Rh(PF$_{3}$)$_{2}$(ads) → Rh(PF$_{3}$)(ads) + PF$_{3}$(ads) on Rh(100); rev-vdW-DF2 (remark: an earlier saddle may be higher); Rh-F distance in the transition state (breaking bond) 2.37 Å; magnitude of the transition state's imaginary frequency (rigid slab) 28 cm-1; net Bader charge on the adsorbate in the transition state -0.07 e; zero-point correction to the forward barrier 0.01 eV